NiCoFe₂ (space group Cm), (010) face, 3.8 Å thick layer by GGA-PBE → magnetic moment 2.06 μ_B/atom
NbPSe (space group Immm), (100) face, 8.6 Å thick layer by GGA-PBE → vacuum work function 4.97 eV
YTiSi (space group P4/nmm) by BLYP → magnetic moment 0.00 μ_B/atom
wurtzite BeO, neutral vacant beryllium site (Va_Be), 36-atom host supercell, Be-rich regime by SevenNet-0 (machine-learned potential) → formation energy 8.42 eV
matlockite-type PbFI, sheet, 1L by HSE06@PBE → calculated band gap E_g 3.13 eV
GaIn₂As₂Sb (space group P3m1), zinc dopant on a gallium site (Zn_Ga), 1/4 substitution by PET-OMAD-S (machine-learned potential) → energy of substitution 0.29 eV
half-Heusler ScAuSn (space group F-43m), (110) surface, 4.6 Å film by LDA (remark: doubtful: it includes the strain energy of another functional's geometry) → γ_surf 1.50 J/m2
Zn₂SSe (space group P3m1) by PET-OMat-S (machine-learned potential) → formation energy from the elements -0.75 eV atom⁻¹